With MACE-MPA-0 (machine-learned potential), we obtain for Ge3Si7 (space group R3m) a formation energy of 0.0 eV/atom.
Calculations on TiHf2Ag (space group P4/mmm) with RPA@r2SCAN yield a formation energy of 0.0 eV/atom.
With r2SCAN+D3(BJ), we obtain for Cd2SrWO6 (space group C2/m) a formation energy of -2.1 eV/atom.
With vdW-DF-cx, we obtain for AlZrZn2 (space group P4/mmm) (remark: doubtful: it includes the strain energy of another functional's geometry) a formation energy of -0.2 eV/atom.
With vdW-DF-C09, we obtain for GaLaAgCa (space group F-43m) a formation energy of -0.4 eV/atom.
With r2SCAN+D3(BJ), we obtain for TiZrHf2S4Se4 (space group P1) a formation energy of -1.6 eV/atom.
Calculations on BiCd3I3 (space group Pm) with PET-OMat-S (machine-learned potential) yield a formation energy of -0.5 eV/atom.
With vdW-DF-cx, we obtain for BaSnO3 (barium stannate) (space group C2/m) (remark: doubtful: it includes the strain energy of another functional's geometry) a formation energy of -2.2 eV/atom.
Calculations on ZrCu2Na2Te4 (space group C2/m) with DFT (LDA) (remark: doubtful: it includes the strain energy of another functional's geometry) yield a formation energy of -0.6 eV/atom.
Calculations on AuLiH2 (space group R-3m) with DFT (r2SCAN) yield a formation energy of -0.3 eV/atom.
Calculations on LaCoGe3 (space group I4mm) with DFT-PBEsol yield a formation energy of -0.7 eV/atom.
Calculations on Ga2O3 (space group P63/mmc) with DFT-PBEsol yield a formation energy of -1.9 eV/atom. Measurements on Ga2O3 (C2/m) find a formation enthalpy of -1083.5 kJ/mol (298 K).
Calculations on In3Na (space group I4/mmm) with r2SCAN+rVV10 yield a formation energy of -0.1 eV/atom.
Calculations on Cd6S5Se (space group P-3m1) with r2SCAN+SOC yield a formation energy of -0.7 eV/atom.
Calculations on Ta2LuGe2 (space group I4/mmm) with SCAN (remark: doubtful: it includes the strain energy of another functional's geometry) yield a formation energy of -0.5 eV/atom.
Calculations on NbLiTe2 (space group P6_3/mmc) with optB88-vdW yield a formation energy of -0.7 eV/atom.
Calculations on Ca3MgO4 (space group P-43m) with DFT (r2SCAN) yield a formation energy of -2.9 eV/atom.
Calculations on TaAgCu4 (space group F-43m) with DFT (r2SCAN) yield a formation energy of 0.1 eV/atom.
Calculations on HfZrCN (space group P4/mmm) with OFR2 yield a formation energy of -1.6 eV/atom.
Calculations on BiSbO4 (space group P1) with BEEF-vdW yield a formation energy of -1.2 eV/atom.
Calculations on CaSrCs2Cl6 (space group Fm-3m) with DFT-PBEsol yield a formation energy of -2.3 eV/atom.
Calculations on Mo3C2 (space group C2/m) with DFT-PBEsol yield a formation energy of -0.1 eV/atom. In experiments on Mo3C2 (phase not stated), the formation enthalpy is -64 kJ/mol.
With r2SCAN+rVV10, we obtain for Pt6Co2FeHf3 (space group C2/m) (remark: doubtful: it includes the strain energy of another functional's geometry) a formation energy of -0.8 eV/atom.
Calculations on Ga2Pt2ScSr (space group P-3m1) with DFT-PBEsol yield a formation energy of -1.0 eV/atom.